{"compound": "HfY2MgO6", "space_group": "R-3", "method": "MACE-MPA-0 (machine-learned potential)", "modulus of rigidity (Hill average) [GPa]": 63.09, "E_Hill [GPa]": 156.5, "elastic constant C11 [GPa]": 285.7, "elastic constant C12 [GPa]": 114.5, "elastic constant C13 [GPa]": 32.91, "elastic constant C33 [GPa]": 109.4}
{"compound": "Zn3HgSTe3", "space_group": "P3m1", "method": "Stillinger-Weber (force field)", "modulus of rigidity (Hill average) [GPa]": 22.00, "E_Hill [GPa]": 59.18, "elastic constant C11 [GPa]": 95.03, "elastic constant C12 [GPa]": 52.06, "elastic constant C13 [GPa]": 45.01, "elastic constant C33 [GPa]": 97.51}